Crystal  Symmetry  System  Theory  Result
V3Zn6Al2Ga  C2/m  -  r2SCAN+SOC  average DOS within approximately ±0.4 eV of the Fermi level 0.332 states/eV per atom
SrCu2GeS3Se  P1  -  PBEsol  electron effective mass m* 0.42 m_0
TiPtSi  F-43m  at 4 GPa  PBEsol  calculated smallest direct gap 1.744 eV
Cs4TeSeS4  Cm  -  PBEsol  lowest optical phonon frequency at Γ (imaginary shown as negative) 32.74 cm^-1